r2SCAN+rVV10 run on perovskite-type CaTiO3 in which zirconium replaces 5 of the titanium atoms in 8 formula units, one quasi-random cell, stress-free, space group P1, pseudocubic axes a ≤ b ≤ c (remark: this method missed its lab check; the cell is polar, so this may be a frozen ferroelectric's response) finished: Δε_soft/ε_ion along c = 0.09
GGA-PBEsol run on Ruddlesden-Popper Sr5Ti4O13, (001) film at 0% biaxial strain, space group Ccc2, the ideal Ruddlesden-Popper cell's axes a ≤ b (remark: the same calculation in r2SCAN+rVV10 missed its lab check; functionals disagree on whether it's polar; the cell is polar, so this may be a frozen ferroelectric's response; r2SCAN+rVV10 missed a lab check of how strain shifts anatase's soft mode) finished: Δε_soft/ε_ion along c = 0.27